DFT results

Calculations on H2O adsorbed on a full inhibitor layer of acetylacetone (enol) (bound by Hacac + OH* → C5H7O2* + H2O; 3.3 per nm²) on OH-terminated amorphous HfO2 (6.7 OH nm⁻²) (slab cell with a surface area of 1.19 nm²) with optB88-vdW//r2SCAN+rVV10 (remark: r2SCAN+rVV10 missed its lab check on layers' densities and losses; one patch of a glass that a learned potential made) yield a molecular E_ads, negative for exothermic adsorption of -0.89 eV.
Calculations on Ge-Ge scission by HF2⁻(aq) (Ge model cluster: GeH2(OH)-GeH3) (3 extra explicit H2O, [etchant] = 1 M, direct route, no adduct) with LC-ωPBE-D3(BJ)/SMD//B3LYP-D4 (remark: this method missed its lab check; the vibrations don't confirm a saddle) yield a relative Gibbs free energy of TS1 (Ge-F bond making, Ge-Ge bond breaking, 25 °C, separated reactants = 0) of 145.3 kJ/mol.